DFT results

With r2SCAN+rVV10, we obtain for a shorted FeCAP made of (001)-oriented Pca21 Hf₀.₅Zr₀.₅O₂ and (111)-oriented, titanium-terminated TiN electrodes (8 cation planes thick, ordered alloy, rock-salt TiN strained to fit the film, abrupt single-domain model, polarization counted from cubic fluorite, with Pt in place of the metal of the electrode's first plane at its top interface, polarized away from the top interface) (remark: not checked against measurements; an electrode reconstructed; the film became distorted at an interface) a ratio of the out-of-plane polarization in the middle of the film to that of the bulk of 54 %. Calculations on the Re(0001)/w-ZnO(0001)/Re(0001) junction in short circuit (8 cation planes thick, hcp Re strained to fit the film, single domain) with r2SCAN+rVV10 (remark: not checked against measurements; an interface reacted; a band edge is near the Fermi level in r2SCAN+rVV10, so carriers may spill into the film) yield a ratio of the out-of-plane polarization in the middle of the film to that of the bulk of 103 %. With r2SCAN+rVV10, we obtain for (0001)-oriented wurtzite Al₀.₆₇Sc₀.₃₃N between shorted (110)-oriented molybdenum electrodes (8 cation planes thick, ordered alloy with zigzag chains of the rarer cation, bcc Mo strained to fit the film, abrupt single-domain model, with Nb in place of the metal of the electrode's first plane at its top interface, polarized toward the top interface) (remark: not checked against measurements) a ratio of the out-of-plane polarization in the middle of the film to that of the bulk of 102 %. Calculations on a shorted capacitor of wurtzite Al0.67Sc0.33N (0001) between Ti-ended TiN(111) electrodes (8 cation planes thick, ordered alloy with zigzag chains of the rarer cation, rock-salt TiN strained to fit the film, single domain, with Si in place of all the outermost cations at its top interface, polarized away from the top interface) with r2SCAN+rVV10 (remark: not checked against measurements; the electrode is strained by up to 5.6%; an interface reacted; carriers spilled into the film in r2SCAN+rVV10, so barriers and fields reflect a pinned band edge, not the interface) yield a ratio of the out-of-plane polarization in the middle of the film to that of the bulk of 111 %. With r2SCAN+rVV10, we obtain for a short-circuited RuAl(110)/Hf₀.₅Zr₀.₅O₂(001)/RuAl(110) capacitor with a ferroelectric Pca2_1 film (8 cation planes thick, ordered alloy, CsCl-type RuAl strained to fit the film, abrupt single-domain model, polarization counted from cubic fluorite, with 1/2 N added for each outermost cation at its top interface, polarized away from the top interface) (remark: not checked against measurements) a ratio of the out-of-plane polarization in the middle of the film to that of the bulk of 98 %. Calculations on a shorted capacitor of tetragonal (P4mm) PbTiO3 (001) between Ir(001) electrodes (16 cation planes thick, ending in TiO2 below and PbO above, fcc Ir strained to fit the film, abrupt single-domain model, polarized away from the top interface) with r2SCAN+rVV10 (remark: not checked against measurements; carriers spilled into the film in r2SCAN+rVV10, so barriers and fields reflect a pinned band edge, not the interface) yield a ratio of the out-of-plane polarization in the middle of the film to that of the bulk of 76 %. Calculations on an MFM capacitor at 0 V (ferroelectric: Pca21 Hf₀.₅Zr₀.₅O₂ (111), both electrodes: Pt (111)) (6 cation planes thick, ordered alloy, fcc Pt strained to fit the film, abrupt single-domain model, polarization counted from cubic fluorite, with Ta in place of all the outermost cations and 1/2 O added for each outermost cation at its top interface, polarized toward the top interface) with r2SCAN+rVV10 (remark: not checked against measurements; an electrode reconstructed) yield a ratio of the out-of-plane polarization in the middle of the film to that of the bulk of 80 %. With r2SCAN+rVV10, we obtain for a shorted capacitor of polar (Pca21) Hf0.5Zr0.5O2 (111) between Ru(0001) electrodes (6 cation planes thick, ordered alloy, hcp Ru strained to fit the film, abrupt single-domain model, polarization counted from cubic fluorite, with Mo in place of all the outermost cations and 1 O added for each outermost cation at its top interface, polarized away from the top interface) (remark: not checked against measurements) a ratio of the out-of-plane polarization in the middle of the film to that of the bulk of 81 %. With r2SCAN+rVV10, we obtain for a shorted capacitor of tetragonal (P4mm) PbZr0.5Ti0.5O3 (001) between Ru(0001) electrodes (11 cation planes thick, ending in (Zr,Ti)O2, ordered alloy, hcp Ru strained to fit the film, abrupt single-domain model) (remark: not checked against measurements) a ratio of the out-of-plane polarization in the middle of the film to that of the bulk of 97 %. Calculations on (001)-oriented polar orthorhombic HfO₂ (space group Pca2_1) between short-circuited (110)-oriented tungsten electrodes (8 cation planes thick, bcc W strained to fit the film, abrupt single-domain model, polarization counted from cubic fluorite, with 1/2 O removed and 1/2 N added for each outermost cation at its top interface, polarized toward the top interface) with r2SCAN+rVV10 (remark: not checked against measurements) yield a ratio of the out-of-plane polarization in the middle of the film to that of the bulk of 94 %.